Relaxed structures from a DFT study of these cases:
- an N dangling bond (backed by two Si and one Ga) with added F near the interface of Si3N4 on the polar faces of Al0.25Ga0.75N
- an N dangling bond (backed by two Si and one Ga) near the interface of Si3N4 on the polar faces of Al0.25Ga0.75N

They can include metastable forms and reference structures, such as a clean host or a free molecule. Learned potentials proposed many of the starting structures, and made any amorphous part.

A periodic cell (Al20FGa55H20N146Si50, charge +1, net moment 1 μB), relaxed in r2SCAN:
292
Lattice="11.4786 0 0 -0.4415 11.4701 0 -0.3003 -0.2072 23.7841" pbc="T T T"
H 7.284 10.315 0.021
N 10.2 1.201 0.476
N 0.044 6.632 0.542
N 9.175 4.408 0.682
N 6.993 1.982 0.781
N 3.834 2.717 0.836
N 0.752 3.523 0.841
N 6.092 5.028 0.769
N 2.13 8.9 0.838
N 10.567 9.683 0.818
N 4.305 11.084 0.778
N 1.64 0.42 0.946
N 8.307 7.372 0.921
N 5.247 8.044 0.909
N 3.103 5.806 0.954
N 7.472 10.424 1.007
Ga 8.743 2.499 1.245
Ga 10.142 7.861 1.332
Al 9.254 10.969 1.314
Ga 6.541 0.28 1.424
Ga 3.364 0.896 1.442
Al 0.406 1.68 1.357
Ga 5.692 3.189 1.401
Ga 10.952 4.873 1.403
Ga 7.839 5.574 1.448
Ga 1.791 7.054 1.376
Al 0.844 10.189 1.411
Ga 2.579 4.094 1.461
Al 4.771 6.273 1.452
Ga 6.991 8.634 1.544
Ga 3.906 9.333 1.496
N 9.235 10.939 3.232
N 0.365 1.756 3.272
N 8.796 2.516 3.253
N 10.971 4.847 3.313
N 10.11 7.844 3.291
N 0.869 10.079 3.322
N 6.534 0.209 3.372
N 3.497 0.957 3.387
N 5.668 3.322 3.359
N 2.583 4.059 3.407
N 7.831 5.548 3.37
N 4.829 6.33 3.373
N 1.744 7.114 3.371
N 3.904 9.323 3.421
N 6.954 8.614 3.452
Ga 1.691 0.447 3.921
Ga 10.104 1.243 3.941
Ga 7.004 2.015 3.932
Al 3.049 5.831 3.928
Ga 10.555 9.651 3.927
Ga 3.91 2.756 3.991
Ga 0.811 3.519 3.967
Ga 9.208 4.287 3.952
Al 6.094 5.058 3.976
Ga -0.026 6.611 3.991
Ga 8.34 7.345 3.975
Al 5.223 8.08 4.013
Al 2.144 8.859 3.996
Ga 7.463 10.436 3.966
Ga 4.352 11.146 4.035
N 1.705 0.462 5.896
N 10.108 1.23 5.895
N 6.998 1.96 5.905
N 3.906 2.754 5.936
N 0.786 3.545 5.924
N 9.262 4.301 5.903
N 6.115 5.044 5.863
N 3.008 5.845 5.855
N -0.019 6.56 5.942
N 8.347 7.362 5.912
N 5.2 8.13 5.894
N 2.174 8.854 5.9
N 10.549 9.653 5.88
N 7.432 10.457 5.92
N 4.379 11.132 5.99
Al 6.559 0.215 6.529
Ga 8.773 2.5 6.512
Ga 5.682 3.261 6.536
Ga 2.579 4.053 6.524
Al 10.993 4.804 6.52
Ga 7.885 5.56 6.495
Ga 4.784 6.322 6.518
Al 1.731 7.098 6.493
Ga 10.125 7.876 6.527
Ga 6.987 8.644 6.498
Al 3.903 9.367 6.522
Ga 0.843 10.147 6.549
Ga 9.223 10.917 6.536
Ga 3.464 0.967 6.563
Ga 0.396 1.738 6.557
N 6.552 0.217 8.438
N 11.006 4.793 8.418
N 7.841 5.557 8.433
N 1.74 7.098 8.387
N 6.957 8.626 8.444
N 3.935 9.331 8.416
N 3.438 1.007 8.535
N 0.434 1.7 8.533
N 8.772 2.502 8.458
N 5.647 3.286 8.504
N 2.623 4.008 8.493
N 4.838 6.316 8.484
N 10.123 7.913 8.47
N 0.864 10.196 8.528
N 9.228 10.914 8.488
Ga 9.213 4.313 9.024
Al 6.124 5.038 9.047
Ga -0.027 6.605 9.025
Ga 8.331 7.365 9.007
Al 5.236 8.093 9.026
Ga 10.103 1.232 9.105
Ga 7 1.996 9.093
Al 3.914 2.762 9.099
Ga 0.849 3.517 9.126
Ga 3.032 5.816 9.088
Ga 2.167 8.86 9.113
Ga 7.447 10.405 9.072
Ga 4.325 11.135 9.053
Al 1.734 0.457 9.171
Ga 10.574 9.694 9.183
N 9.21 4.314 10.947
N 6.148 5.013 10.95
N 8.363 7.392 10.916
N 5.224 8.089 10.918
N 10.093 1.287 11.048
N 3.924 2.775 11.022
N -0.003 6.646 10.951
N 7.454 10.406 11.033
N 4.28 11.051 11.001
N 1.721 0.462 11.119
N 7.061 1.976 11.082
N 0.826 3.495 11.134
N 2.976 5.837 11.051
N 2.196 8.806 11.086
N 10.58 9.759 11.205
Ga 10.975 4.873 11.527
Ga 4.798 6.279 11.545
Ga 6.493 0.15 11.58
Al 8.822 2.578 11.58
Ga 5.711 3.245 11.612
Ga 7.89 5.632 11.572
Ga 10.115 7.908 11.6
Ga 6.999 8.598 11.558
Al 3.944 9.268 11.611
Ga 3.518 0.968 11.674
Al 0.363 1.708 11.663
Al 1.679 7.074 11.676
Ga 2.6 4.054 11.753
Ga 9.15 11.021 11.751
Ga 0.956 10.114 11.868
H 0.26 1.512 13.241
H 3.956 1.198 13.307
N 6.088 -0.117 13.398
N 9.049 2.928 13.371
N 6.984 8.284 13.45
N 10.806 5.213 13.455
N 8.127 5.804 13.47
N 4.978 6.117 13.456
N 10.016 7.846 13.499
N 1.413 7.137 13.559
N 4.062 8.69 13.562
N 2.917 4.26 13.694
N 9.031 -0.025 13.79
N 5.467 3.137 13.752
N 1.575 9.824 13.821
H -0.012 4.543 13.871
Si 9.156 4.561 13.921
H 4.276 9.629 13.941
Si 8.415 7.432 14.004
Si 5.494 7.628 14.047
Si -0.211 6.847 14.123
Si 4.523 4.696 14.239
H 0.41 2.656 14.293
F 6.672 3.746 14.341
Si 2.395 8.343 14.324
H 9.333 10.956 14.342
Si 5.55 1.231 14.38
Si 8.821 1.711 14.538
Si 6.966 11.137 14.462
N 0.506 3.381 15.02
N 7.222 1.346 15.06
Si 0.883 10.593 15.113
Si 2.096 3.921 15.174
N 1.51 0.8 15.371
N 10.661 10.639 15.541
N 9.177 4.325 15.592
N 3.295 2.771 15.747
N 8.465 7.865 15.714
N 4.627 0.449 15.755
N 10.052 1.82 15.785
N 5.688 7.644 15.76
N 6.585 10.168 15.794
N -0.394 6.799 15.874
Si 10.565 3.448 16.04
N 4.673 4.85 15.955
N 2.807 8.036 16.013
Si -0.131 0.802 16.136
Si 3.007 1.158 16.131
H 8.999 5.118 16.194
N 1.915 5.266 16.271
Si 7.034 8.582 16.304
Si 4.543 3.364 16.849
Si 9.798 7.592 16.758
Si 4.371 7.928 16.754
N 1.283 10.021 16.752
Si 5.266 10.859 16.778
H 6.403 2.057 16.893
Si 0.455 5.756 17.023
Si 3.412 5.41 17.074
Si -0.367 10.198 17.164
N 4.241 9.574 17.385
N 11.043 4.207 17.473
Si 2.504 9.162 17.461
N 5.682 2.355 17.558
H 6.804 6.046 17.695
N 2.588 1.35 17.784
N 10.297 8.918 17.804
N -0.142 0.32 17.867
N 9.391 6.44 17.95
N 6.846 0.124 18.026
N 3.477 3.998 18.048
N 4.045 6.705 17.962
N 7.079 8.764 18.015
H 1.929 0.66 18.123
H 8.741 2.132 18.502
N 0.59 6.746 18.453
Si 7.92 5.994 18.653
Si 7.366 10.361 18.738
Si 2.657 2.724 18.805
Si 10.046 3.883 18.919
Si 5.909 1.275 19.009
N 9.632 2.202 18.987
N 8.345 4.428 19.196
Si 10.553 6.513 19.242
N 2.101 8.846 19.192
Si 10.355 0.685 19.286
N 8.972 10.674 19.362
Si 10.103 9.298 19.507
Si 6.498 8.127 19.583
Si 4.269 6.286 19.69
N 4.974 -0.06 19.807
N 1.286 3.025 19.823
Si 1.595 7.267 19.8
N 10.919 4.975 19.94
N 3.809 2.303 19.974
N 5.413 4.904 20.01
N 2.557 5.856 20.125
N 7.491 6.859 20.109
N 4.888 7.927 20.133
N 6.391 2.481 20.219
N 9.89 7.774 20.184
N 6.634 9.759 20.176
Si 7.107 4.045 20.298
N 2.135 0.324 20.355
Si 1.712 10.067 20.434
Si 1.114 4.653 20.475
N -0.032 9.889 20.457
Si 4.888 3.372 20.614
Si 3.768 0.74 20.652
Si 4.777 9.742 20.662
Si 1.119 1.593 20.915
N 10.981 0.934 21.002
H -0.393 10.7 20.978
Si 8.686 7.374 21.335
N 0.701 7.368 21.418
H 0.163 8.235 21.38
N 3.132 9.887 21.528
Si 7.254 10.099 21.778
N 8.361 0.287 22.02
N 7.344 4.319 22.035
N 0.772 4.83 22.188
N 9.543 6.03 22.222
N 8.195 8.749 22.182
N 4.067 0.946 22.328
N 4.504 3.65 22.269
N 5.524 10.152 22.263
H 7.56 0.828 22.368
Si 9.802 1.257 22.382
N 1.664 2.297 22.396
N 10.106 3.037 22.38
H 5.469 6.138 22.392
Si -0.166 6.243 22.509
Si 8.955 4.404 22.693
Si 5.763 4.75 22.803
Si 4.046 10.833 22.815
Si 3.42 2.414 22.902
Si 0.366 3.35 22.903
H 1.906 8.672 23.6
H 10.216 9.453 23.578
H 7.947 7.323 23.695
H 4.978 7.897 23.672

A periodic cell (Al20FGa55H20N146Si50, charge +2), relaxed in r2SCAN:
292
Lattice="11.4786 0 0 -0.4415 11.4701 0 -0.3003 -0.2072 23.7841" pbc="T T T"
H 7.277 10.315 0.017
N 10.197 1.2 0.471
N 0.039 6.633 0.537
N 9.171 4.407 0.677
N 6.989 1.981 0.781
N 3.831 2.717 0.832
N 0.745 3.524 0.838
N 6.087 5.027 0.761
N 2.127 8.901 0.831
N 10.564 9.683 0.811
N 4.301 11.083 0.776
N 8.302 7.37 0.916
N 5.243 8.045 0.901
N 1.638 0.425 0.962
N 3.094 5.805 0.965
N 7.468 10.423 1.002
Ga 8.741 2.499 1.247
Ga 10.134 7.862 1.331
Al 9.249 10.967 1.312
Ga 6.539 0.276 1.426
Ga 3.373 0.899 1.448
Al 0.391 1.689 1.36
Ga 5.689 3.191 1.401
Ga 10.945 4.875 1.402
Ga 7.835 5.574 1.446
Al 4.777 6.276 1.448
Ga 1.776 7.062 1.378
Al 0.837 10.18 1.41
Ga 2.57 4.082 1.462
Ga 6.987 8.633 1.542
Ga 3.904 9.332 1.495
N 8.793 2.516 3.247
N 9.232 10.94 3.226
N 0.363 1.756 3.269
N 10.967 4.848 3.31
N 10.107 7.846 3.286
N 0.866 10.083 3.315
N 6.531 0.21 3.368
N 3.492 0.959 3.385
N 5.666 3.322 3.354
N 2.58 4.063 3.402
N 7.827 5.549 3.365
N 4.823 6.33 3.364
N 1.741 7.115 3.364
N 6.95 8.615 3.447
N 3.901 9.325 3.417
Ga 1.687 0.448 3.929
Ga 10.099 1.242 3.941
Ga 7.002 2.015 3.934
Al 3.046 5.833 3.933
Ga 10.55 9.653 3.927
Ga 3.909 2.758 3.991
Ga 0.806 3.521 3.967
Ga 9.204 4.289 3.951
Al 6.092 5.059 3.973
Ga -0.032 6.612 3.99
Ga 8.336 7.346 3.973
Al 5.22 8.083 4.011
Al 2.143 8.863 3.995
Ga 7.46 10.436 3.966
Ga 4.35 11.146 4.035
N 1.703 0.464 5.895
N 10.106 1.232 5.891
N 6.995 1.963 5.902
N 3.903 2.757 5.932
N 0.784 3.547 5.919
N 9.26 4.303 5.899
N 6.112 5.048 5.858
N 3.005 5.848 5.852
N -0.021 6.563 5.938
N 8.345 7.364 5.908
N 5.197 8.132 5.889
N 2.171 8.857 5.895
N 10.547 9.656 5.876
N 7.43 10.46 5.916
N 4.376 11.135 5.986
Al 6.558 0.218 6.528
Ga 8.771 2.503 6.511
Ga 5.68 3.264 6.535
Ga 2.576 4.056 6.524
Al 10.991 4.807 6.518
Ga 7.883 5.563 6.492
Ga 4.782 6.325 6.518
Al 1.728 7.101 6.492
Ga 10.122 7.878 6.525
Ga 6.985 8.647 6.496
Al 3.901 9.369 6.521
Ga 0.84 10.149 6.55
Ga 9.221 10.919 6.534
Ga 3.462 0.97 6.564
Ga 0.393 1.741 6.557
N 6.551 0.221 8.435
N 11.005 4.796 8.415
N 7.84 5.561 8.43
N 1.738 7.103 8.383
N 6.956 8.63 8.44
N 3.933 9.335 8.413
N 3.437 1.013 8.534
N 0.433 1.704 8.53
N 8.771 2.505 8.455
N 5.645 3.29 8.5
N 2.622 4.013 8.489
N 4.838 6.321 8.479
N 10.121 7.917 8.468
N 0.862 10.2 8.527
N 9.227 10.918 8.485
Ga 9.213 4.316 9.019
Al 6.123 5.043 9.042
Ga -0.028 6.608 9.021
Ga 8.329 7.369 9.002
Al 5.235 8.098 9.023
Ga 4.324 11.139 9.049
Ga 10.102 1.236 9.102
Ga 6.998 2.001 9.09
Al 3.913 2.769 9.099
Ga 0.849 3.521 9.125
Ga 3.031 5.822 9.084
Ga 2.166 8.864 9.11
Ga 7.445 10.409 9.069
Al 1.732 0.462 9.168
Ga 10.572 9.698 9.179
N 9.21 4.318 10.945
N 6.149 5.018 10.943
N -0.003 6.649 10.948
N 8.361 7.397 10.914
N 5.224 8.095 10.915
N 10.093 1.292 11.045
N 3.923 2.783 11.022
N 2.978 5.846 11.042
N 7.453 10.41 11.029
N 4.279 11.057 10.999
N 1.722 0.469 11.118
N 7.06 1.981 11.079
N 0.827 3.5 11.131
N 2.195 8.813 11.084
N 10.579 9.762 11.206
Ga 10.978 4.874 11.519
Ga 4.798 6.284 11.539
Ga 6.494 0.156 11.573
Al 8.82 2.58 11.574
Ga 5.711 3.252 11.612
Ga 7.888 5.635 11.556
Ga 10.115 7.91 11.588
Ga 6.998 8.604 11.554
Al 3.943 9.273 11.604
Ga 3.519 0.978 11.659
Al 0.363 1.714 11.661
Al 1.68 7.079 11.669
Ga 9.147 11.027 11.745
Ga 2.598 4.069 11.762
Ga 0.956 10.121 11.861
H 0.258 1.509 13.239
H 3.987 1.216 13.317
N 6.084 -0.113 13.392
N 9.049 2.929 13.368
N 4.997 6.118 13.45
N 10.811 5.21 13.451
N 8.138 5.811 13.462
N 10.01 7.828 13.492
N 6.983 8.292 13.45
N 1.408 7.149 13.553
N 4.061 8.693 13.56
N 5.47 3.152 13.737
N 2.904 4.295 13.678
N 9.022 -0.021 13.789
N 1.575 9.831 13.819
H -0.006 4.537 13.863
Si 9.165 4.556 13.917
H 4.274 9.632 13.939
Si 8.407 7.443 14.005
Si 5.493 7.632 14.042
Si -0.204 6.838 14.12
Si 4.504 4.698 14.224
H 0.408 2.646 14.295
F 6.675 3.753 14.33
Si 2.392 8.35 14.311
H 9.323 10.959 14.339
Si 5.515 1.238 14.362
Si 8.813 1.712 14.533
Si 6.956 11.143 14.459
N 7.206 1.35 15.047
N 0.511 3.372 15.02
Si 0.875 10.592 15.111
Si 2.115 3.9 15.151
N 1.498 0.795 15.375
N 10.652 10.632 15.538
N 9.183 4.33 15.588
N 3.312 2.745 15.723
N 8.465 7.868 15.713
N 4.62 0.434 15.755
N 10.042 1.819 15.785
N 5.687 7.643 15.757
N 6.579 10.169 15.79
N 4.663 4.846 15.947
N -0.392 6.796 15.873
Si 10.568 3.442 16.034
N 2.806 8.035 16.008
Si -0.141 0.799 16.132
Si 2.995 1.16 16.137
H 9.001 5.12 16.19
N 1.917 5.251 16.27
Si 7.03 8.584 16.3
Si 4.52 3.349 16.828
Si 9.798 7.589 16.755
Si 4.37 7.914 16.753
N 1.274 10.013 16.75
Si 5.261 10.861 16.768
H 6.395 2.056 16.895
Si 0.457 5.744 17.017
Si 3.413 5.398 17.07
Si -0.375 10.196 17.159
N 4.23 9.568 17.377
N 11.038 4.202 17.473
Si 2.495 9.156 17.459
N 5.661 2.339 17.553
H 6.801 6.04 17.691
N 2.574 1.34 17.788
N 10.294 8.913 17.805
N -0.154 0.314 17.865
N 6.836 0.117 18.024
N 9.39 6.44 17.951
N 4.039 6.7 17.961
N 7.072 8.762 18.012
N 3.476 3.995 18.052
H 1.945 0.636 18.151
H 8.736 2.127 18.501
N 0.59 6.738 18.454
Si 7.918 5.988 18.647
Si 7.358 10.359 18.736
Si 2.655 2.719 18.797
Si 10.043 3.876 18.915
Si 5.893 1.268 19.002
N 9.625 2.198 18.99
N 8.347 4.427 19.198
Si 10.553 6.511 19.239
N 2.096 8.84 19.191
Si 10.349 0.681 19.282
N 8.964 10.67 19.363
Si 10.095 9.3 19.501
Si 6.494 8.126 19.578
Si 4.267 6.28 19.684
N 4.967 -0.073 19.807
N 1.291 3.021 19.831
Si 1.595 7.261 19.799
N 10.926 4.972 19.935
N 3.812 2.291 19.964
N 5.415 4.903 20.007
N 2.556 5.854 20.13
N 7.495 6.862 20.104
N 4.886 7.921 20.129
N 6.386 2.479 20.206
N 9.883 7.772 20.183
N 6.63 9.755 20.176
Si 7.106 4.04 20.295
N 2.13 0.315 20.36
Si 1.706 10.059 20.437
Si 1.125 4.648 20.477
N -0.04 9.882 20.46
Si 3.763 0.733 20.65
Si 4.881 3.37 20.605
Si 4.773 9.732 20.664
Si 1.113 1.586 20.914
N 10.976 0.926 21.001
H -0.402 10.694 20.98
Si 8.68 7.369 21.34
N 0.686 7.362 21.408
H 0.158 8.236 21.378
N 3.125 9.875 21.531
Si 7.249 10.098 21.776
N 8.355 0.285 22.017
N 7.34 4.313 22.03
N 0.771 4.826 22.187
N 9.541 6.022 22.214
N 8.191 8.746 22.181
N 4.063 0.94 22.326
N 4.497 3.645 22.26
N 5.519 10.147 22.262
H 7.555 0.826 22.368
Si 9.797 1.253 22.38
N 1.656 2.285 22.401
N 10.103 3.033 22.373
H 5.462 6.135 22.383
Si -0.171 6.238 22.509
Si 8.95 4.397 22.69
Si 5.759 4.747 22.796
Si 4.042 10.828 22.815
Si 3.417 2.409 22.898
Si 0.359 3.345 22.9
H 1.905 8.672 23.594
H 10.211 9.452 23.571
H 7.939 7.323 23.69
H 4.975 7.901 23.664

A periodic cell (Al20FGa55H20N146Si50, net moment 2 μB), relaxed in r2SCAN:
292
Lattice="11.4786 0 0 -0.4415 11.4701 0 -0.3003 -0.2072 23.7841" pbc="T T T"
H 7.268 10.307 0.018
N 10.195 1.199 0.472
N 0.039 6.629 0.542
N 9.171 4.407 0.679
N 6.989 1.977 0.778
N 3.83 2.714 0.837
N 0.746 3.521 0.84
N 6.089 5.024 0.769
N 2.125 8.894 0.834
N 10.561 9.677 0.814
N 4.302 11.077 0.779
N 1.635 0.413 0.94
N 3.1 5.802 0.939
N 8.302 7.367 0.917
N 5.242 8.038 0.905
N 7.466 10.418 1.002
Ga 8.74 2.495 1.24
Ga 10.138 7.854 1.329
Al 9.248 10.964 1.306
Ga 6.536 0.275 1.42
Ga 3.357 0.891 1.436
Al 0.404 1.675 1.35
Ga 5.687 3.185 1.396
Ga 10.948 4.87 1.4
Ga 7.834 5.569 1.446
Al 4.761 6.265 1.447
Ga 1.791 7.045 1.371
Al 0.839 10.184 1.405
Ga 2.577 4.096 1.456
Ga 6.985 8.628 1.539
Ga 3.9 9.326 1.491
N 8.79 2.51 3.248
N 9.228 10.931 3.224
N 0.358 1.749 3.265
N 10.964 4.84 3.31
N 10.103 7.835 3.288
N 0.862 10.068 3.316
N 6.528 0.2 3.366
N 3.491 0.948 3.381
N 5.662 3.314 3.353
N 2.576 4.051 3.402
N 7.825 5.54 3.367
N 4.824 6.321 3.368
N 1.737 7.105 3.367
N 6.948 8.606 3.447
N 3.898 9.312 3.415
Ga 1.684 0.438 3.913
Ga 10.098 1.235 3.935
Ga 6.998 2.007 3.927
Al 3.043 5.822 3.924
Ga 10.547 9.643 3.922
Ga 3.903 2.747 3.985
Ga 0.805 3.511 3.961
Ga 9.202 4.28 3.95
Al 6.087 5.049 3.972
Ga -0.031 6.603 3.988
Ga 8.332 7.335 3.974
Al 5.216 8.07 4.01
Al 2.138 8.848 3.991
Ga 7.456 10.427 3.962
Ga 4.345 11.135 4.028
N 3.003 5.834 5.849
N 1.694 0.45 5.885
N 10.099 1.219 5.886
N 6.99 1.948 5.896
N 3.897 2.74 5.927
N 0.778 3.535 5.915
N 9.255 4.292 5.899
N 6.108 5.032 5.856
N -0.026 6.549 5.938
N 8.338 7.349 5.909
N 5.193 8.116 5.889
N 2.167 8.84 5.893
N 10.537 9.642 5.872
N 7.425 10.446 5.913
N 4.372 11.116 5.979
Al 6.55 0.203 6.524
Ga 8.764 2.489 6.507
Ga 5.673 3.248 6.532
Ga 2.572 4.042 6.52
Al 10.987 4.793 6.518
Ga 7.873 5.547 6.498
Ga 4.778 6.307 6.521
Al 1.726 7.084 6.492
Ga 10.117 7.864 6.524
Ga 6.978 8.634 6.499
Al 3.897 9.352 6.521
Ga 0.834 10.132 6.54
Ga 9.214 10.907 6.534
Ga 3.455 0.951 6.554
Ga 0.387 1.73 6.55
N 6.541 0.203 8.425
N 8.762 2.49 8.447
N 11.002 4.78 8.413
N 7.827 5.541 8.434
N 1.737 7.079 8.384
N 6.946 8.615 8.441
N 3.928 9.311 8.411
N 3.424 0.982 8.514
N 0.421 1.692 8.519
N 5.635 3.267 8.49
N 2.617 3.994 8.482
N 4.834 6.297 8.483
N 10.114 7.898 8.463
N 0.851 10.173 8.508
N 9.217 10.904 8.484
Ga 9.208 4.301 9.019
Ga -0.032 6.592 9.024
Ga 8.32 7.354 9.003
Al 5.228 8.073 9.033
Ga 10.093 1.225 9.103
Ga 6.988 1.982 9.089
Al 3.901 2.736 9.089
Ga 0.849 3.505 9.133
Al 6.11 5.011 9.063
Ga 3.03 5.798 9.097
Ga 2.159 8.845 9.11
Ga 7.433 10.397 9.075
Ga 4.316 11.118 9.056
Al 1.715 0.436 9.151
Ga 10.563 9.682 9.179
N 9.21 4.306 10.935
N -0.005 6.635 10.946
N 8.352 7.384 10.906
N 5.219 8.063 10.921
N 10.077 1.289 11.045
N 3.9 2.729 10.985
N 6.132 4.963 10.965
N 7.439 10.401 11.034
N 4.271 11.03 10.994
N 1.671 0.428 11.062
N 7.053 1.956 11.059
N 0.839 3.486 11.142
N 2.98 5.819 11.058
N 2.187 8.79 11.079
N 10.561 9.745 11.192
Ga 10.977 4.859 11.529
Ga 6.471 0.146 11.59
Al 0.36 1.692 11.648
Al 8.797 2.577 11.573
Ga 5.672 3.172 11.644
Ga 7.877 5.618 11.557
Ga 4.802 6.247 11.588
Ga 10.108 7.894 11.595
Ga 6.992 8.591 11.557
Al 3.937 9.252 11.603
Ga 3.455 0.927 11.686
Al 1.68 7.056 11.677
Ga 9.138 11.019 11.745
Ga 2.646 4.027 11.768
Ga 0.94 10.101 11.858
H 0.261 1.5 13.227
H 3.555 1.021 13.258
N 6.1 -0.046 13.422
N 8.981 2.961 13.364
N 10.807 5.217 13.445
N 8.174 5.856 13.424
N 5.02 6.119 13.481
N 10.04 7.877 13.498
N 6.997 8.325 13.455
N 5.301 2.892 13.641
N 1.43 7.114 13.558
N 4.066 8.697 13.556
N 3.119 4.288 13.705
N 9.04 0.003 13.787
N 1.561 9.806 13.817
H -0.003 4.554 13.866
Si 9.139 4.586 13.919
H 4.269 9.638 13.934
Si 8.434 7.467 13.991
Si 5.507 7.641 14.046
Si -0.201 6.852 14.114
H 0.516 2.673 14.297
Si 2.398 8.336 14.319
H 9.345 10.985 14.337
Si 5.636 1.303 14.436
Si 4.998 4.624 14.36
Si 8.848 1.747 14.543
Si 6.982 11.163 14.47
F 6.605 4.39 14.742
N 0.602 3.426 14.992
N 7.274 1.383 15.116
Si 0.897 10.598 15.109
Si 2.206 3.976 15.17
N 1.533 0.804 15.369
N 10.673 10.655 15.534
N 9.251 4.351 15.58
N 10.121 1.86 15.742
N 3.344 2.779 15.725
N 8.475 7.883 15.708
N 4.66 0.48 15.759
N 5.697 7.667 15.763
N 6.602 10.191 15.801
N -0.382 6.816 15.869
Si 10.646 3.481 16.005
N 4.657 4.871 16.05
N 2.816 8.057 16.011
Si -0.097 0.816 16.128
Si 3.026 1.19 16.128
H 9.031 5.112 16.205
N 1.937 5.31 16.261
Si 7.043 8.6 16.302
Si 9.805 7.601 16.75
Si 4.376 7.938 16.756
N 1.284 10.027 16.755
Si 5.269 10.877 16.776
H 6.394 2.103 16.936
Si 4.517 3.38 16.897
Si 0.475 5.776 17.015
Si 3.407 5.425 17.107
Si -0.366 10.209 17.156
N 4.248 9.589 17.391
N 11.081 4.218 17.467
Si 2.511 9.172 17.457
N 5.663 2.369 17.602
H 6.803 6.057 17.69
N 2.6 1.36 17.782
N 10.298 8.928 17.8
N -0.146 0.328 17.86
N 9.395 6.445 17.942
N 6.85 0.135 18.035
N 4.03 6.737 17.985
N 7.086 8.774 18.016
N 3.431 4.014 18.086
H 2.035 0.613 18.162
H 8.746 2.141 18.494
N 0.596 6.76 18.454
Si 7.921 5.999 18.645
Si 7.369 10.37 18.738
Si 2.639 2.724 18.813
Si 10.056 3.892 18.9
Si 5.911 1.279 19.02
N 9.638 2.212 18.978
N 8.345 4.433 19.191
Si 10.556 6.521 19.233
N 2.105 8.857 19.197
Si 10.359 0.693 19.276
N 8.975 10.681 19.363
Si 10.105 9.305 19.501
Si 6.501 8.135 19.581
Si 4.266 6.297 19.699
N 4.972 -0.054 19.818
N 1.266 3.023 19.834
Si 1.597 7.278 19.804
N 10.917 4.984 19.933
N 3.788 2.312 19.998
N 5.412 4.912 20.02
N 2.554 5.869 20.143
N 7.493 6.865 20.104
N 4.895 7.936 20.148
N 6.386 2.486 20.235
N 9.891 7.781 20.178
N 6.636 9.767 20.177
Si 7.102 4.053 20.294
N 2.134 0.325 20.366
Si 1.711 10.07 20.439
Si 1.109 4.657 20.475
N -0.034 9.894 20.459
Si 4.881 3.38 20.616
Si 3.765 0.748 20.66
Si 4.777 9.746 20.665
Si 1.115 1.595 20.92
N 10.977 0.936 21.003
H -0.395 10.706 20.976
Si 8.687 7.38 21.328
N 0.696 7.376 21.425
H 0.153 8.24 21.385
N 3.132 9.885 21.536
Si 7.254 10.103 21.776
N 8.358 0.291 22.018
N 7.343 4.327 22.034
N 0.764 4.832 22.187
N 9.54 6.035 22.22
N 8.198 8.753 22.18
N 4.065 0.946 22.338
N 4.502 3.654 22.274
N 5.526 10.156 22.267
H 7.556 0.833 22.363
Si 9.799 1.26 22.376
N 1.661 2.299 22.402
N 10.102 3.039 22.38
H 5.468 6.144 22.399
Si -0.169 6.247 22.507
Si 8.953 4.408 22.689
Si 5.761 4.753 22.8
Si 4.043 10.832 22.816
Si 3.417 2.417 22.901
Si 0.363 3.353 22.902
H 1.901 8.665 23.596
H 10.208 9.445 23.573
H 7.944 7.316 23.69
H 4.972 7.888 23.668
